Simulation summary

PBEsol predicts that Cd3HgTe4 [P-4m2] has an atomic volume of 34.3 Å³ per atom.
r²SCAN predicts that lithium niobium sulfide (LiNbS3) [R3c, rhombohedral] has an atomic volume of 19.5 Å³ per atom.
r²SCAN gives CaLaPd2Sb2 [P-3m1] an atomic volume of 25.1 Å³ per atom.
GAM gives yttrium scandium vanadium oxide (YScV2O8) [I-4, tetragonal] an atomic volume of 11.6 Å³ per atom.
PBEsol gives Ti5TaAl2C4 [P-3m1] an atomic volume of 12.6 Å³ per atom.
r2SCAN+rVV10 gives Ge2SSe3 [P-1] an atomic volume of 22.7 Å³ per atom.
PBEsol predicts that yttrium gallium oxide (Y3GaO6) [Cmc2_1, orthorhombic] (at 4 GPa) has an atomic volume of 12.7 Å³ per atom.
PBEsol predicts that Sr2BiSbO6 [R-3, rhombohedral] (at 2 GPa) has an atomic volume of 14.5 Å³ per atom.